Computed values

As2BaSi (space group I-42d) by r²SCAN+rVV10 → rms displacement along one axis at 0 K (Ba) 0.042 Å, rms displacement along one axis at 0 K (Si) 0.050 Å, rms displacement along one axis at 0 K (As) 0.045 Å
Mg3In2Se6 (space group R3) by r²SCAN+rVV10 → rms displacement along one axis at 0 K (Mg) 0.062 Å, rms displacement along one axis at 0 K (In) 0.043 Å, rms displacement along one axis at 0 K (Se) 0.047 Å
MnCr2F8 (space group I-42m) by r²SCAN+U → rms displacement along one axis at 0 K (Mn) 0.046 Å, rms displacement along one axis at 0 K (Cr) 0.038 Å, rms displacement along one axis at 0 K (F) 0.061 Å
Ga3O7V (space group R3m) by DFT-r2SCAN → rms displacement along one axis at 0 K (Ga) 0.037 Å, rms displacement along one axis at 0 K (V) 0.037 Å, rms displacement along one axis at 0 K (O) 0.061 Å
P4PdSi4 (space group P1) by DFT-r2SCAN → rms displacement along one axis at 0 K (Pd) 0.037 Å, rms displacement along one axis at 0 K (Si) 0.049 Å, rms displacement along one axis at 0 K (P) 0.047 Å
AgCuSb2Se4 (space group C2) by r²SCAN+rVV10 → rms displacement along one axis at 0 K (Ag) 0.054 Å, rms displacement along one axis at 0 K (Cu) 0.056 Å, rms displacement along one axis at 0 K (Sb) 0.044 Å, rms displacement along one axis at 0 K (Se) 0.047 Å
K2La(NO3)5·2H2O (space group Fdd2) by DFT-r2SCAN → rms displacement along one axis at 0 K (K) 0.068 Å, rms displacement along one axis at 0 K (La) 0.039 Å, rms displacement along one axis at 0 K (N) 0.062 Å, rms displacement along one axis at 0 K (H) 0.147 Å, rms displacement along one axis at 0 K (O) 0.077 Å
BaF3 (space group Pmmn) by DFT-r2SCAN → rms displacement along one axis at 0 K (Ba) 0.039 Å, rms displacement along one axis at 0 K (F) 0.077 Å
F6GaInMg (space group P312) by DFT-r2SCAN → rms displacement along one axis at 0 K (Mg) 0.055 Å, rms displacement along one axis at 0 K (In) 0.057 Å, rms displacement along one axis at 0 K (Ga) 0.043 Å, rms displacement along one axis at 0 K (F) 0.067 Å
AsP5 (space group Cm) by r²SCAN+rVV10 → rms displacement along one axis at 0 K (As) 0.044 Å, rms displacement along one axis at 0 K (P) 0.052 Å
NbP2S6 (space group P1) by r²SCAN+rVV10 → rms displacement along one axis at 0 K (Nb) 0.041 Å, rms displacement along one axis at 0 K (P) 0.047 Å, rms displacement along one axis at 0 K (S) 0.056 Å
SSe (space group P1) by r²SCAN+rVV10 → rms displacement along one axis at 0 K (Se) 0.051 Å, rms displacement along one axis at 0 K (S) 0.061 Å
Ag2GaScSe4 (space group I-4) by r²SCAN+rVV10 → rms displacement along one axis at 0 K (Ag) 0.060 Å, rms displacement along one axis at 0 K (Sc) 0.052 Å, rms displacement along one axis at 0 K (Ga) 0.048 Å, rms displacement along one axis at 0 K (Se) 0.050 Å
AgMgO7P2 (space group C2) by DFT-r2SCAN → rms displacement along one axis at 0 K (Ag) 0.041 Å, rms displacement along one axis at 0 K (Mg) 0.052 Å, rms displacement along one axis at 0 K (P) 0.040 Å, rms displacement along one axis at 0 K (O) 0.058 Å
ClH6N2Tl (space group C2/c) by r²SCAN+rVV10 → rms displacement along one axis at 0 K (Tl) 0.053 Å, rms displacement along one axis at 0 K (N) 0.089 Å, rms displacement along one axis at 0 K (H) 0.178 Å, rms displacement along one axis at 0 K (Cl) 0.072 Å
RbCuMnTe2 (space group I-4m2) by r²SCAN+rVV10 → rms displacement along one axis at 0 K (Rb) 0.055 Å, rms displacement along one axis at 0 K (Cu) 0.059 Å, rms displacement along one axis at 0 K (Mn) 0.051 Å, rms displacement along one axis at 0 K (Te) 0.042 Å